First-principles data

compound; symmetry; case; method; remark; result
Ru(0001) with 0.25 ML of O in hcp hollows, (2×2); -; band of the symmetric Ru-C stretch of CH bonded to two C and Ru (one mode per cell) at the reacting site after the step RuCp2 → Ru(C5H5)* + C5H5*, in-plane cell area of 1.0 nm²; r2SCAN+rVV10; "not checked against measurements; the product may have lower forms"; infrared intensity per cell for polarization perpendicular to the surface 2.6 km/mol
silicon; Fd-3m; substitutional Ti on the Si site at a perfect 60° dislocation, Burgers vector 1/2⟨110⟩, line along ⟨110⟩, glide plane (111), core structure: glide set, with a 5/7 ring and its core atoms paired along the line, one defect per 15.4 Å of line; r²SCAN; -; "shortest interatomic distance to Ti at the core in charge state 0 2.46 angstrom; Löwdin charge on Ti at the dislocation core in charge state 0 0.65 e; distance from the dislocation core center to the most stable site, q = 0 1.6 angstrom; ΔV/V (Voronoi) of its most favorable site in the clean core (q = 0) 2.6 %"
elementary step SiH4* → SiH3* + H* on Cl-covered Mo(321) with 7.2 preadsorbed Cl atoms per nm²; -; in-plane cell area 1.11 nm²; RPBE//rev-vdW-DF2; the clean surface's value is doubtful; E_TS(covered) − E_TS(clean), both relative to the gas phase 1.82 eV
ZrO2 (polar orthorhombic, No. 29) doped with Mg and W on 6.25% and 6.25% of the cation sites respectively; -; σ = 0, single SQS configuration, Zr28Mg2W2O64; HSE06 on r2SCAN+rVV10 geometries; not checked against measurements; calculated energy band gap (counting any defect levels) 4.03 eV